DFT results

Sr3In2Ga9 (space group Immm); r2SCAN; interband ε2 (0.5 eV): 97; interband ε2 (0.75 eV): 52; interband ε2 (1 eV): 33; interband ε2 (1.25 eV): 24; interband ε2 (1.5 eV): 24; interband ε2 (2 eV): 27
MgPdZn2 (space group I4/mmm); r2SCAN; mean Bader basin volume (Mg): 5.4 Å³; mean Bader basin volume (Pd): 22.0 Å³; mean Bader basin volume (Zn): 15.8 Å³
LaAg2SbSe4 (space group Imma), recoil-free γ-ray resonance absorption by antimony-121; r2SCAN+rVV10; isomer shift against InSb (Sb): -7.60 mm/s; quadrupole coupling (Sb): 0.75 mm/s; field gradient Vzz (Sb): -1.70 ×10²¹ V/m²; field gradient's asymmetry (Sb): 0.13
CrNiAs (space group P-62m); r2SCAN; absorption of a small sphere in water (400 to 700 nm): 15 μm²/μm³; absorption of a small sphere in water (700 to 1350 nm): 5.0 μm²/μm³